DFT results

Calculations on a Ga-for-Zn substitution (site 3 of 3) in ordered Mg₀.₂₅Zn₀.₇₅Cu (P4/mmm) (1/12 substitution) with r2SCAN meta-GGA yield a substitution energy of -0.03 eV.